r2SCAN meta-GGA predicts that interstitial H in non-crystalline Ga-Zn oxide of metal ratio Ga:Zn = 1:2 (charge -1, as a hydroxyl whose O is bonded to Ga at 1.87 Å, Zn at 2.03 Å, with the next O 1.87 Å from H) (remark: a learned potential made the glass; this method's wavenumbers just missed their lab check) has a harmonic O-H stretch wavenumber of 3520 cm-1, a O-H bond length of 0.976 Å and a Bader charge of H of 0.60 e.

HSE06 (relaxed in HSE06) gives substitutional F on the O site in amorphous In-Zn-O (In:Zn = 5:1) (at an O site originally bonded to Zn at 1.86 Å, Zn at 1.98 Å, In at 2.04 Å) (remark: a learned potential made the glass; not checked against measurements; one site in one model; the ion has left its site, so it's more like an interstitial near a neutral vacancy; includes a lasting rearrangement of the glass) a transition level below conduction band (+1/-1) of -0.69 eV.

LAK on r2SCAN geometries gives an In atom (bonded to 4 O and 1 H; to 5 O without the defect; 2.14 Å from the defect) at an O vacancy holding one H (charge +1; as H on metal; the missing O was bonded to 3 In; nearest metals In at 1.9 Å, In at 2.1 Å, In at 2.1 Å, Zn at 3.2 Å and Zn at 3.4 Å) in InGaZnO₄ (amorphous, low density, 4.75 g/cm³) (remark: such values missed their lab check, which had only other elements; a learned potential made the glass) a quadrupole coupling C_Q of ¹¹⁵In of 316 MHz.

RPBE//rev-vdW-DF2 gives the elementary step SiF₂N(CH₃)₂* + * → N(CH₃)₂* + SiF₂* on tetragonal WSi₂(112) with Si termination an activation barrier from the adsorbed reactant of 0.53 eV.

transition-state theory on r2SCAN-D4//PBE0-D3(BJ) predicts that the gas-phase reaction Ir(MeCp)(C2H4)2 + NH3 → Ir(NH2)(C2H4)2 + MeCpH (remark: not checked against measurements; the saddle lies below the separated products; the barrier from the reactants' complex may be much higher) has a log10 of the rate per molecule in s⁻¹ under 100 Pa of the co-reactant (200 °C) of -13.2, a log10 of the rate per molecule in s⁻¹ under 100 Pa of the co-reactant (300 °C) of -10.2 and a log10 of the rate per molecule in s⁻¹ under 100 Pa of the co-reactant (400 °C) of -8.4.

ωB97M-V//r2SCAN+rVV10 gives the reaction O-[C5H13O2Si]* + HfCp2Me2 → O-Hf(C5H5)2Me* + [C5H13O2Si]Me* (HfCp2Me2 = bis(cyclopentadienyl)dimethylhafnium) at a full inhibitor layer of trimethoxy(propyl)silane (bound by Si(nPr)(OMe)3 + H* → SiC5H13O2* + CH4O; 2.5 per nm²), less one molecule per cell, on amorphous HfO₂ with 6.7×10¹⁴ OH/cm² (1.19 nm² cell) (remark: not checked against measurements; an unconfirmed saddle; one patch of a glass that a learned potential made) a transition-state energy (relative to the separated reactants) of 0.94 eV and an activation barrier (from the adsorbed state) of 2.13 eV.

LAK on r2SCAN geometries gives a Zn atom (bonded to 4 O; 2.39 Å from the defect) at an O vacancy holding one H (charge +1; as H on metal; the missing O was bonded to 1 In and 3 Zn; nearest metals Zn at 1.9 Å, Zn at 2.0 Å, In at 2.3 Å, Zn at 2.4 Å and Zn at 3.1 Å) in amorphous ternary oxide containing indium and zinc in a mole ratio of 1 to 3 (remark: such values missed their lab check; a learned potential made the glass) a quadrupole coupling C_Q of ⁶⁷Zn of 41.0 MHz.

r2SCAN+rVV10 predicts that the reaction N-H* + SiCl4 → N-SiCl3* + HCl on amorphous Si₂N₂O with surface coverages of 1.7 nm⁻² for NH₂, 3.4 nm⁻² for OH and 3.4 nm⁻² for NH (1.18 nm² cell) (remark: its edge-sharing tetrahedra may be unusually reactive; one patch of a glass that a learned potential made; the slab has a lower form) has a length of the new Si-N bond in the product of 1.68 Å.

ωB97M-V//ωB97X-D3(BJ) gives gaseous RhCl(CO)3 (name: tricarbonylchlororhodium) a ground-state spin multiplicity of 1.

ωB97M-V/SMD//B3LYP-D4 predicts that the fourth intermediate in the aqueous cleavage of the Si-O bond of Si(OSiH3)F2-OSiH3 (a cluster model of SiO2) by water (helped by HF) (3 further explicit waters, etchant at 1 mol/L, associative path; at this point: adduct) has a Si-O Wiberg bond order (bond to the leaving group) of 0.36, an intrinsic atomic orbital charge on the central Si of 1.98 e and an intrinsic atomic orbital charge on the leaving O of -0.84 e.

HSE06 on r2SCAN geometries gives Al on Ga's site at the threading edge (a-type) dislocation in GaN in P63mc (Burgers vector 1/3⟨11-20⟩, line along [0001], glide plane (1-100), core structure: 8 ring, one defect per 10.4 Å of line) (remark: the same calculation in r2SCAN missed its lab check in Si; the clean core has a lower form, which was corrected for; the core shifts or is rebuilt, so it depends on the defects' spacing) a binding energy to the dislocation (positive if they attract, Fermi level 0.65 eV above the valence band) of 0.23 eV and a binding energy to the dislocation (positive if they attract, Fermi level 2.84 eV above the valence band) of 0.37 eV.

BEEF-vdW on rev-vdW-DF2 geometries predicts that an ordered monolayer of the amine C18H39N (R-NH2 → RNH2*, R = octadecyl) on bare (110)-oriented tungsten surface (3.54 molecules per nm², 1 per cell) (remark: this kind of calculation missed its lab check; such changes were mostly too negative) has a change in work function on coating of -2.58 eV.

ωB97M-V/C-PCM//B3LYP-D4 gives the aqueous cleavage of the Si-N bond of Si(OPO(OH)2)(OH)2-NHSiH3 (a cluster model of nitride in phosphoric acid) by F⁻ (3 further explicit waters, etchant at 1 mol/L, associative path) (remark: this method missed its lab check; the change with temperature is unreliable; ωB97M-V's Si-N barriers are far below those from measured etch rates) a log10 of the Eyring rate per bond in s⁻¹ (80 °C, 1 mol/L of etchant) of 5.1.

B2GP-PLYP-D3(BJ)//ωB97X-D3(BJ) predicts that the gas-phase dissociation SnCl3(O2CH) → SnCl2(O2CH) + Cl (remark: not checked against measurements) has a bond dissociation energy at 0 K of 3.45 eV.

RPBE//rev-vdW-DF2 predicts that SiCl₃F(ads) → SiCl₂F(ads) + Cl(ads) on CoSi(100) with mixed Co/Si termination (remark: DFT didn't follow the whole path; the reactant is unbound in this method, so this means little) has an activation barrier from the adsorbed reactant of 0.56 eV.

r2SCAN+rVV10 predicts that the reaction BH3(g) → BH2* + H* (dissociative adsorption) at the two atoms of one dimer (bare Si and bare Si) on clean Si₀.₂₅Ge₀.₇₅(001)-(2×1) with ain-plane = a_Si (ε = −3.0%) (2.36 nm² cell) (remark: not checked against measurements; one random arrangement of the alloy) has an adsorption energy before reaction (negative if bound) of -2.11 eV and a reaction energy (from the separated reactants to the product) of -2.07 eV.

r2SCAN+rVV10//rev-vdW-DF2 gives bond cleavage in Ta(NH)F₃* yielding Ta(NH)F₂* + F* on ε-TaN(101̄1) terminated by N atoms (remark: this method puts whole depositions too far uphill) a reaction energy (each species adsorbed separately) of -0.49 eV.

transition-state theory on r2SCAN+rVV10 gives benzenethiol adsorbed on bare Cu(111) (0.88 nm² cell) a Arrhenius activation energy of molecular desorption (250 °C) of 1.07 eV, a log10 of the prefactor of molecular desorption in s⁻¹ (250 °C) of 17.1, a log10 of the rate constant of molecular desorption in s⁻¹ (150 °C) of 4.4, a log10 of the rate constant of molecular desorption in s⁻¹ (250 °C) of 6.8, a log10 of the rate constant of molecular desorption in s⁻¹ (350 °C) of 8.5 and a log10 of the rate constant of molecular desorption in s⁻¹ (450 °C) of 9.6.

rev-vdW-DF2//r2SCAN+rVV10 gives methylsilane adsorbed on Si(110), with one H on each top Si atom (1.25 nm² cell) (remark: not checked against measurements) a molecular adsorption energy (negative if bound) of -0.21 eV.

DD-r2SCAN + one-dimensional multiphonon theory with HSE06 coupling predicts that rhodium in an interstitial position (Rhᵢ) in 4H-silicon carbide (net spin 1 μB at charge +2 and 2 μB at charge +1) (remark: the spin is unsure; the carrier changes its orbital on the way; from an extrapolated curve; such values missed their lab check badly, and real capture can be far faster) has a direct multiphonon capture cross-section at 300 K (hole capture at charge +1) of 4.9e-20 cm².

RPBE//rev-vdW-DF2 gives the reaction Ti(C2H4)CpCl2* → TiCpCl2* + C2H4* on Al-terminated γ-TiAl(110) an activation barrier from the adsorbed reactant of 0.23 eV.

PBE0-D3(BJ)//ωB97X-D3(BJ) gives the gas-phase dissociative ionization e⁻ + SbCl2Br → SbCl2 + Br⁺ + 2 e⁻ (remark: not checked against measurements) a thermochemical threshold energy at 0 K of 14.57 eV.

LAK ΔSCF on r2SCAN geometries predicts that an In atom (with a share of the trapped electrons; neighbours O at 2.22, 2.27, 2.29, 2.31, 2.35 and 2.44 Å; nearest metal Ga at 2.62 Å; 2.78 Å from the defect) at interstitial H (charge -1; as a hydroxyl; nearest metals Ga at 2.3 Å, Ga at 2.6 Å, Ga at 2.7 Å, In at 2.8 Å and Ga at 3.1 Å) in amorphous In-Ga oxide (In:Ga = 1:2) (remark: not checked against measurements; a learned potential made the glass; metals trap two of the electrons, and in HSE06 such forms are almost never as stable as charge +1; includes a lasting rearrangement of the glass; without the cell's charged background, about 0.2 eV higher per unit of positive charge) has a core-level In 3d binding-energy shift (relative to its element's mean in the defect-free film) of -0.43 eV.

r2SCAN meta-GGA gives wurtzite-type Al₀.₇₅Sc₀.₂₅N with yttrium substituted on 8.33% of the cation sites ((0001) film at +1% biaxial strain, one quasi-random Al32Sc12Y4N48 cell) (remark: not checked against measurements) a longitudinal sound speed along c at open circuit of 8.59 km/s.